Calculated properties

r²SCAN run on AgAuIn (#107) finished: occupation n_4d per Ag atom = 9.8, silver 4d band centre (filled states only, Fermi level at zero) = -5.05 eV, occupation n_5d per Au atom = 9.7, gold 5d band centre (filled states only, Fermi level at zero) = -4.70 eV, occupation n_5s per In atom = 1.4, indium 5s band centre (filled states only, Fermi level at zero) = -5.65 eV
r²SCAN run on TiNiPdZn (#119) finished: occupation n_3d per Ti atom = 3.0, titanium 3d band centre (filled states only, Fermi level at zero) = -2.54 eV, occupation n_3d per Ni atom = 8.9, nickel 3d band centre (filled states only, Fermi level at zero) = -2.34 eV, occupation n_4d per Pd atom = 9.3, palladium 4d band centre (filled states only, Fermi level at zero) = -4.41 eV